Calculated properties

| Crystal | Space group | Method | Result |
|---|---|---|---|
| Mo1 O3 Sc1 | R-3 | r²SCAN | largest atomic moment 1.49 μB; magnetisation 0.00 T; lead of parallel spins over the best other order -444 meV per magnetic atom |
| Al1 Mo4 S8 | F-43m | GGA-PBE | largest atomic moment 0.16 μB; magnetisation 0.05 T; size of the spin polarisation at Fermi level 75 %; lead of parallel spins over the best other order 6 meV per magnetic atom |
| Cl7 Cu1 Ni2 | P2/c | r²SCAN | largest atomic moment 1.59 μB; magnetisation 0.09 T; lead of parallel spins over the best other order -4 meV per magnetic atom |
| B1 C1 O6 V2 | R32 | GGA-PBE | largest atomic moment 1.88 μB; magnetisation 0.61 T; size of the spin polarisation at Fermi level 100 %; lead of parallel spins over the best other order 11 meV per magnetic atom |